DFT results

a-Ga-Zn-O (cation ratio Ga:Zn = 1:5), O atom (bonded to 4 Zn; 3.16 Å from the defect) at an O vacancy holding one H (charge +1; as H on metal; the missing O was bonded to 2 Ga and 1 Zn; nearest metals Ga at 1.7 Å, Zn at 2.0 Å, Ga at 2.9 Å, Zn at 3.1 Å and Ga at 3.4 Å) by DFT (r2SCAN) (remark: not checked against measurements; a learned potential made the glass; without the cell's charged background, about 0.2 eV higher per unit of positive charge; with the core hole its sign may differ) -> O 1s XPS binding energy shift (initial-state approximation) referenced to the mean of all O sites in the defect-free film 0.43 eV, initial-state chemical shift of the O 1s XPS binding energy from the same atom's defect-free value 0.13 eV
Zr in place of one Si atom 0.6 Å below the Co/Si-terminated CoSi(100) surface by RPBE on rescaled rev-vdW-DF2 geometries (remark: the same calculation in rev-vdW-DF2 missed its lab check on pure metals; the clean slab may be magnetic) -> E_f(Zr_Si) with respect to solid Zr and Si 0.34 eV
tetragonal Al3Hf [I4/mmm, no. 139], TiAl3 prototype, Pearson symbol tI8 by PBEsol on rescaled r2SCAN geometries -> bulk DOS at the Fermi level 0.310 states/(eV atom)
rhombohedral Bi2Te3 [R-3m], W on Bi's site by r2SCAN+rVV10 (remark: the spin is unsure) -> on-site magnetic moment of W in the 0 charge state, integrated over the PAW sphere 2.37 μB